Calculated properties

According to PBEsol, the Ru impurity on the (111) surface of iridium (Fm3̄m) (unreconstructed, with the B step (close-packed, with a triangular microfacet), on the vicinal (332) surface with terraces 12.5 Å wide, one Ru per 8.1 Å of step, with Ru as an adatom on the terrace, in an hcp hollow) (remark: converged only to about 0.04 eV) has a change in the work function from the clean surface's of -0.56 eV.

According to PBEsol, the Ga impurity on the (111) surface of copper (Fm3̄m) (unreconstructed, with the A step (close-packed, with a square microfacet), on the vicinal (557) surface with terraces 12.4 Å wide, one Ga per 7.6 Å of step, with Ga in place of a top-layer Cu atom at the step's foot) (remark: converged only to about 0.04 eV) has a change in the work function from the clean surface's of 0.01 eV.

At the PBEsol level, F atom adsorption on the (110) surface of tungsten (Im3̄m) (unreconstructed, with the step along [1-11], on the vicinal (5 4 -1) surface with terraces 11.6 Å wide, one F per 8.2 Å of step, with F in the terrace's middle, bonded to 1 W of the terrace) (remark: converged only to about 0.04 eV) shows a change in the work function from the clean surface's of 0.18 eV.

According to PBEsol, the solute Fe on the (111) surface of Pt (Fm-3m) (unreconstructed, with the B step (close-packed, with a triangular microfacet), on the vicinal (332) surface with terraces 12.8 Å wide, one Fe per 8.3 Å of step, with Fe in place of a top-layer Pt atom in the terrace's middle) (remark: converged only to about 0.04 eV) has a change in the work function from the clean surface's of -0.04 eV.

At the PBEsol level, the Mn impurity on the (0001) surface of ruthenium (P6₃/mmc) (unreconstructed, with the B step (close-packed, with a triangular microfacet), on the vicinal (01-19) surface with terraces 10.5 Å wide on average, between A and B steps in turn, one Mn per 8.1 Å of step, with Mn as an adatom on the terrace, in an hcp hollow) (remark: converged only to about 0.04 eV) shows a change in the work function from the clean surface's of -0.25 eV.